Computed values

At the r²SCAN, for the best-conducting or the mean polarisation level, Pt2PdSi [I4/mcm] shows a lowest plasmon energy (best-conducting or mean polarization) of 18.32 eV.
At the r²SCAN, for the best-conducting or the mean polarisation level, Li3AlGe [R3m] (wavelength: 200, thickness: 10) shows a lowest plasmon energy (best-conducting or mean polarization) of 13.66 eV.
At the r²SCAN+rVV10, for the best-conducting or the mean polarisation level, KIr2Sb2 [I4/mmm] shows a lowest plasmon energy (best-conducting or mean polarization) of 0.84 eV.
According to r²SCAN+rVV10, for the best-conducting or the mean polarisation, Nb5Te4 [I4/m] has a lowest plasmon energy (best-conducting or mean polarization) of 20.04 eV.
According to r²SCAN+rVV10, for the best-conducting or the mean polarisation, NaAg6Te4 [I4/mmm] has a lowest plasmon energy (best-conducting or mean polarization) of 12.00 eV.
At the r²SCAN, for the best-conducting or the mean polarisation level, Pt2Al3Si [Pn-3m] (remark: above a zero of ε1 at 2.65 eV that is too damped to count) shows a lowest plasmon energy (best-conducting or mean polarization) of 18.28 eV.
According to PBEsol, for the best-conducting or the mean polarisation, LuCuSi [P63/mmc] (wavelength: 633, thickness: 10) (remark: above a zero of ε1 at 0.63 eV that is too damped to count) has a lowest plasmon energy (best-conducting or mean polarization) of 15.75 eV.
At the r²SCAN+rVV10, for the best-conducting or the mean polarisation level, YNiGa4Ge2 [R-3m] shows a lowest plasmon energy (best-conducting or mean polarization) of 15.47 eV.
According to r²SCAN+rVV10, for the best-conducting or the mean polarisation, LuCd2Sn [P4/mmm] (remark: above a zero of ε1 at 1.14 eV that is too damped to count) has a lowest plasmon energy (best-conducting or mean polarization) of 12.65 eV.
At the r²SCAN+rVV10, for the best-conducting or the mean polarisation level, CaAu [Cmcm] shows a lowest plasmon energy (best-conducting or mean polarization) of 8.22 eV.
According to r²SCAN, for the best-conducting or the mean polarisation, CaTl2Pb [P3_121] has a lowest plasmon energy (best-conducting or mean polarization) of 11.31 eV.
According to PBEsol, for the best-conducting or the mean polarisation, ZrReBe [Pnma] (wavelength: 450, thickness: 10) has a lowest plasmon energy (best-conducting or mean polarization) of 20.18 eV.